Simulation summary

We ran r²SCAN on Mn on C's site in 4H-SiC (space group P63mc) (on the 2a site with 4 Si neighbours at a mean 1.89 Å) and found that its number of unpaired spins in charge state +2 is 3, its number of unpaired spins in charge state +1 is 2, its number of unpaired spins in charge state 0 is 1, its number of unpaired spins in charge state -1 is 0.0, its Mn local moment for q = +2 (PAW sphere) is 2.58 μ_B and its Mn local moment for q = +1 (PAW sphere) is 1.91 μ_B.

We ran r²SCAN+rVV10 on vanadium (V, which isn't a vacancy) on B's site in h-BN (space group P63/mmc) and found that its number of unpaired spins in charge state +2 is 0.0, its number of unpaired spins in charge state +1 is 1, its number of unpaired spins in charge state 0 is 2, its number of unpaired spins in charge state -1 is 3, its V local moment for q = +1 (PAW sphere) is 0.97 μ_B and its V local moment for q = 0 (PAW sphere) is 1.70 μ_B.

We ran r²SCAN on Na on Al's site in YAG (Y3Al5O12) (space group Ia-3d) (on the 16a site with 6 O neighbours at a mean 1.92 Å) and found that its number of unpaired spins in charge state 0 is 0.0.

When an antimony atom occupying an aluminum lattice site in Al1 As4 In3 (space group P$\bar{4}$3m) (an ordered alloy) is calculated with r²SCAN+rVV10, the number of unpaired spins in charge state +2 is 0.0, the number of unpaired spins in charge state +1 is 1, the number of unpaired spins in charge state 0 is 0.0 and the Sb local moment for q = +1 (PAW sphere) is 0.08 μ_B.

When a boron atom occupying a fluorine lattice site in alpha-CaF$_{2}$ is calculated with r²SCAN (remark: the spin is unsure), the number of unpaired spins in charge state +2 is 0.0, the number of unpaired spins in charge state +1 is 1, the number of unpaired spins in charge state 0 is 2, the number of unpaired spins in charge state -1 is 3, the number of unpaired spins in charge state -2 is 2 and the number of unpaired spins in charge state -4 is 0.0.

When ruthenium at an interstitial site in O6 Pb2 Ti1 Zr1 (space group R3m) is calculated with r²SCAN (remark: the spin is unsure; a lower state may be missing), the number of unpaired spins in charge state +5 is 3, the number of unpaired spins in charge state +4 is 2, the number of unpaired spins in charge state +2 is 0.0, the number of unpaired spins in charge state +1 is 1 and the number of unpaired spins in charge state 0 is 0.0.

When a magnesium atom occupying an aluminum lattice site in α-AlF$_{3}$ (space group R$\bar{3}$c) is calculated with r²SCAN, the number of unpaired spins in charge state 0 is 1 and the number of unpaired spins in charge state -1 is 0.0.

When a manganese atom occupying a titanium lattice site in anatase (TiO$_{2}$) is calculated with r²SCAN, the number of unpaired spins in charge state +3 is 2, the number of unpaired spins in charge state 0 is 3, the number of unpaired spins in charge state -1 is 4, the Mn local moment for q = +3 (PAW sphere) is 1.60 μ_B, the Mn local moment for q = 0 (PAW sphere) is 2.77 μ_B and the Mn local moment for q = -1 (PAW sphere) is 3.57 μ_B.

When silicon at an interstitial site in Ga1 In1 O4 Zn1 (space group R3m) is calculated with r²SCAN (remark: a lower state may be missing; the spin is unsure; the guest may have taken a host atom's site), the number of unpaired spins in charge state +4 is 0.0.

When B on Zr's site in HfZrO4 (space group Cmmm) is calculated with r²SCAN, the number of unpaired spins in charge state +3 is 0.0, the number of unpaired spins in charge state 0 is 1 and the number of unpaired spins in charge state -1 is 0.0.

We ran r²SCAN on Mg on Hf's site in monoclinic HfO2 (space group P21/c) and found that its number of unpaired spins in charge state 0 is 0.0, its number of unpaired spins in charge state -1 is 1 and its number of unpaired spins in charge state -2 is 0.0.

We ran r²SCAN on Pt on Ge's site in zinc-blende GeSi (space group F-43m) and found that its number of unpaired spins in charge state +1 is 1, its number of unpaired spins in charge state 0 is 0.0, its number of unpaired spins in charge state -1 is 1, its number of unpaired spins in charge state -2 is 0.0, its Pt local moment for q = +1 (PAW sphere) is 0.18 μ_B and its Pt local moment for q = -1 (PAW sphere) is 0.20 μ_B.